Simulation summary

- WVSiGe₃ (space group Amm2): r2SCAN density 9.267 g/cm³, mean distance to the nearest neighbour 2.630 Å, lattice constant a 4.610 Å, lattice constant b 4.624 Å, lattice constant c 8.083 Å, mean distance from the V site to its 10 nearest neighbours 2.670 Å
- ordered Si₀.₇₅Sn₀.₂₅ (space group Pm3̄m): HSE06 volume 18.2 Å³ per atom
- CuInGeS₄ (space group I4̄), lattice parameters set to CuInSiS₄ values: TASK calculated smallest direct gap 2.289 eV
- Sn₂Ge₂SSe₃ (space group R3m): MACE-MPA-0 (machine-learned potential) formation energy -0.31 eV per atom
- GaIn₃As₂PSb (space group Pm): PBEsol volume 27.6 Å³ per atom
- Be2SeTe (space group I-42d), +1.5% biaxial strain in the (100) plane: B3PW91 calculated smallest direct gap 3.481 eV
- La₂ZnO₂ (space group I4/mmm): HSE06 calculated band gap 0.00 eV
- RhPdNi₂Ge₂ (space group P4mm): PBEsol density of states within about 0.2 eV of the Fermi level 0.389 states/eV per atom, shear modulus (Hill average) 61.72 GPa, Young's modulus (Hill average) 168.2 GPa, elastic constant C11 242.7 GPa, elastic constant C12 190.6 GPa, elastic constant C13 161.3 GPa
- Sn3GeS2Se6 (space group P3m1), +1.6% biaxial strain in the (0001) plane, other dimensions held: TM calculated smallest direct gap 0.591 eV
- HfSiO₄ (space group I4₁/amd), under biaxial strain of -3% in the (001) plane: PBEsol energy relative to the unstrained cell 26.61 meV/atom, mean in-plane stress, positive in tension -13.83 GPa
- Cu₂Hg₂Sc₂TeS₅ (space group P1): PBEsol calculated band gap 0.63 eV
- hexagonal MnCoGe (space group P63/mmc): PBEsol net magnetic moment 0.93 μB per atom [experiment: saturation moment per atom = 0.9 μB (Ni2In type)]
- VSi (space group P2₁3): MS1 density of states within about 0.2 eV of the Fermi level 0.443 states/eV per atom
- ordered InP₀.₄Sb₀.₆ (space group Imm2): r2SCAN volume 31.1 Å³ per atom
- BiCuO₂ (space group P6₃/mmc): PBEsol+U calculated band gap 0.49 eV
- Sr₂PtCo₃ (space group R3̄m): MACE-MPA-0 (machine-learned potential) lowest optical phonon at the zone centre (negative if imaginary) 46.25 cm⁻¹